DFT results

Crystal	Case	Functional	Remark	Quadrupole coupling C_Q of ¹⁷O [MHz]
a-InGaZnO4 (cooling rate 270 K/ps)	O atom (bonded to 1 In, 1 Ga and 1 Zn at 1.83 to 2.10 Å), non-defective cell, melt-quench realization 1	r2SCAN with semicore states	such values missed their lab check; a learned potential made the glass; the sign means little, as η is near 1	-2.41